an ordered AlAs₀.₅Sb₀.₅(112̄0) slab [R3m] (thickness t = 8.4 Å) was studied in LDA (remark: doubtful: it includes the strain energy of another functional's geometry), where its surface energy equals 0.76 J/m2.